Computed values

* MnSbS2 [R-3m]: r2SCAN meta-GGA states at the Fermi level 0.47 per eV per atom
* neptunium(V) fluoride (NpF5) [I4/m, #87]: HSE06 hybrid DFT theoretical least direct gap 3.76 eV
* Na2Ba6Ru2V2O17 [P63/mmc]: HSE06 hybrid DFT theoretical least direct gap 2.90 eV
* In4Zn2Ca3 [C2/m, #12]: r2SCAN meta-GGA interband ε2 (0.5 eV) 26, interband ε2 (0.75 eV) 15, interband ε2 (1 eV) 35, interband ε2 (1.25 eV) 30, interband ε2 (1.5 eV) 36, interband ε2 (2 eV) 24
* GaCu3Ba [Imma, #74]: r2SCAN meta-GGA unscreened plasma energy of free electrons 3.39 eV, least unscreened plasma energy over polarisations 3.15 eV, lowest plasmon 10.81 eV, plasmonic quality −ε1/ε2 at 633 nm 0.44, sunlight absorbed by an opaque piece 37 %, daylight through a 10 nm film 34 %
* In2Rb4S5 [P-1, #2]: r2SCAN+rVV10 nearest neighbours (In–S) 2.39 Å, nearest neighbours (Rb–S) 3.14 Å
* IrTi [Cmcm, #63]: r2SCAN meta-GGA theoretical band gap 0.0 eV [experiment: IrTi (phase not stated): band gap = 0 eV (a metal, no gap)]
* AlCu2Y6 [Immm, #71]: r2SCAN meta-GGA plasma frequency 1.87 eV, rms Fermi velocity 2.15 ×10⁵ m/s, resistivity times mean free path 31.8 ×10⁻¹⁶ Ω m², lowest plasma frequency 1.75 eV, highest plasma frequency 2.03 eV, resistivity times mean free path along best axis 27.9 ×10⁻¹⁶ Ω m²
* PtMgLiSb [F-43m, #216]: r2SCAN meta-GGA colour CIELAB (L*) 72, colour CIELAB (a*) 0.00, colour CIELAB (b*) -1, colour CIELAB (C*) 1
* In3NbTi4 [I4/mmm, #139]: r2SCAN meta-GGA field gradient Vzz (Ti) -2.77 ×10²¹ V/m², field gradient's asymmetry (Ti) 0.25, quadrupole coupling size (Ti) 16.5 MHz, highest NQR line (Ti) 3.52 MHz, field gradient Vzz (Nb) 1.83 ×10²¹ V/m², field gradient's asymmetry (Nb) 0.00
* ordered Sr0.8Ca0.2Au [P4/mmm, #123]: r2SCAN meta-GGA unscreened plasma energy of free electrons 5.66 eV, least unscreened plasma energy over polarisations 5.60 eV, lowest plasmon 10.19 eV, plasmonic quality −ε1/ε2 at 633 nm 0.93, sunlight absorbed by an opaque piece 36 %, daylight through a 10 nm film 66 %
* PaLiNaCl6 [P-31c, #163]: r2SCAN+rVV10 field gradient's asymmetry (Cl) 0.74, quadrupole coupling size (Cl) 6.97 MHz, highest NQR line (Cl) 3.79 MHz
* Hg19Cs5 [I4/m, #87]: r2SCAN meta-GGA resistivity times mean free path along worst axis 72.5 ×10⁻¹⁶ Ω m²
* V2IrS4 [C2/m, #12]: HSE06 hybrid DFT theoretical band gap 0.5 eV
* YbFr2Br4 [I4/mmm, #139]: HSE06 hybrid DFT theoretical band gap 2.6 eV
* PuSr2Br6 [C2/m, #12]: r2SCAN+rVV10 volume 36 Å³ per atom